Calculated properties

formula	symmetry	theory	remark	result
HfPt3B	Pm-3m, no. 221	MACE-MPA-0 (machine-learned potential)	doubtful: the cell is unstable against strain in DFT	elastic constant C11 280.0 GPa; elastic constant C12 151.4 GPa; elastic constant C44 -25.85 GPa
CaZnO2	R-3m	rigid-ion Morse (force field)	doubtful: it relaxed to a cell whose proportions differ from the given one's by over 8%	elastic constant C11 83.57 GPa; elastic constant C12 30.37 GPa; elastic constant C13 46.69 GPa; elastic constant C33 297.6 GPa; elastic constant C44 -54.15 GPa